LDA run on Nb2Ni3Si (P63/mmc), (10-10) surface, 12.5 Å film finished: density of states within about 0.2 eV of the Fermi energy = 1.407 states/eV per atom
WC run on Ge5SiTa10 (I422) finished: density of states within about 0.4 eV of the Fermi energy = 0.401 states/eV per atom
r2SCAN run on Br6CdSbTl (P312) finished: E_form = -0.99 eV/atom
optPBE-vdW run on Ta5Pd2 (I4/mmm), Sn substituting for Ta (next to 5 Pd and 9 Ta), 1 in 25 finished: density of states within about 0.4 eV of the Fermi energy = 0.876 states/eV per atom
HSEsol run on TiB (Cmcm), (100) surface, 6.5 Å film (remark: doubtful: it includes the strain energy of another functional's geometry) finished: surface energy γ = 3.73 J/m2
optB88-vdW run on C2N2NbZr3 (P-6m2), neutral zirconium vacancy (VZr) (next to 3 C and 3 N), relative to the pure elements, supercell of 32 atoms (remark: doubtful: it includes the strain energy of another functional's geometry) finished: defect formation energy = 5.58 eV
HSE06 run on Mg2PdSc (F-43m) (remark: doubtful: it includes the strain energy of another functional's geometry) finished: E_form = -0.46 eV/atom
HSE06 run on Hf2Ir5Ta (Pbam) finished: density of states within about 0.4 eV of the Fermi energy = 0.321 states/eV per atom
PBEsol run on F3Nb2O2(001) (C2/c), 10.7 Å slab finished: electron affinity = 3.90 eV
N12 run on AlIn3Zr8 (Imm2) finished: density of states within about 0.4 eV of the Fermi energy = 1.004 states/eV per atom, ΔH_mix relative to Zr2In (P63/mmc) and Zr2Al (P63/mmc) = 3.244 meV atom⁻¹
HSE06 run on OZr2 (P-3m1), neutral oxygen vacancy (VO), 27-atom host supercell finished: density of states within about 0.4 eV of the Fermi energy = 0.301 states/eV per atom
PBEsol run on ORuZr3, thin film exposing the (110) face, film thickness ~9 Å, plane indexed on the ordered lattice finished: WF = 3.32 eV
MACE-MPA-0 (machine-learned potential) run on AsCuOTh (P4/nmm) finished: mean atomic volume = 16.6 A^3/atom
r2SCAN run on CuLa3O6, thin film exposing the (110) face, thickness t ≈ 10 Å (ordered-cell indices), S substitution at the outermost O sites finished: ionization potential (IP) = 5.86 eV
PBEsol run on CuO6RuSr2(100) (I4/m), 10.5 Å slab finished: WF = 5.10 eV
PBEsol run on As4In5P(100) (Imm2), 4.3 Å slab finished: surface energy γ = 0.49 J/m2
HISS run on Al2Ga5Sb7 (I-4m2), substitutional arsenic on the antimony site (AsSb) (site 4 of 4), 1 of 14 replaced finished: calculated largest spacing between adjacent energy levels near the Fermi level = 1.340 eV, calculated occupied-unoccupied gap = 1.340 eV
PBEsol run on c-zirconium(IV) nitride (I-43d), substitutional rhenium on the zirconium site (ReZr), 1 of 12 replaced (remark: doubtful: the moment doesn't fit the electron count, so bands are partly filled on this k-mesh) finished: total magnetic moment per cell = 0.852 Bohr magnetons, highest spin magnetic moment among all atomic sites = 0.312 Bohr magnetons
PBEsol run on Nb3RuZr (R3m) finished: E_form = -0.13 eV/atom
PBEsol run on Ba6IrPt(11-20) (R-3), 11.4 Å slab finished: density of states within about 0.2 eV of the Fermi energy = 0.983 states/eV per atom
r2SCAN+D4 run on Mg2Se3TeZn2 (Cm), neutral zinc vacancy (VZn) (next to 4 Se), relative to the pure elements, supercell of 32 atoms (remark: doubtful: it includes the strain energy of another functional's geometry) finished: defect formation energy = 3.87 eV
r2SCAN+SOC run on HfNb2MoC4 (C2/m), (010) surface, 6.3 Å film finished: density of states within about 0.2 eV of the Fermi energy = 0.400 states/eV per atom
r2SCAN run on Ag2C2CaO6 (R-3), substitutional sodium on the silver site (NaAg), 1 of 8 replaced finished: lattice parameter a = 5.183 Å, lattice constant c = 17.70 Å, ⟨d⟩ from the doped site to its 3 NNs = 2.371 Å, relative variation of the volume per atom = -0.527 %
SOGGA run on Ir3Mn (Pm-3m) finished: magnetic moment = 0.48 μB per atom